Sc₃AlGa₄S₁₂ (R3) was studied in mBJ, where its mh* (harmonic average over directions) equals 1.538 m_e.

Within PBE, the α′-Ag₃In(111) surface (7.3 Å film) is found to have a surface energy per unit area of 0.58 J/m2.

the AlCu(112̄0) surface (R3̄m) (9.6 Å film) was studied in LDA, where its vacuum work function equals 4.46 eV.

In2TeSe (P63mc) was studied in r²SCAN+D3(BJ), where its volume equals 32.8 A^3/atom.

A film, in (010) orientation, of CaSb₂ (about 9 Å thick, with Ba for the outermost Ca) was studied in PBE, where its vacuum work function equals 2.77 eV.

Within MACE-MPA-0 (machine-learned potential), the SrCuFeO₃(010) surface (Amm2) (5.9 Å film) is found to have a surface energy per unit area of 0.83 J/m2.

Within LDA, the point defect In_Si (next to 2 Hf, 6 Si and 4 Ti) in HfTi₃Si₈ (Amm2) (12.5% In) is found to have a near-Fermi-level density of states (DOS, window half-width ≈ 0.4 eV) of 0.318 states/eV per atom.

Within PBE+D3(BJ), hexagonal close-packed Zn is found to have a near-Fermi-level density of states (DOS, window half-width ≈ 0.2 eV) of 0.182 states/eV per atom and an average Fermi velocity of 14.54 10⁵ m/s.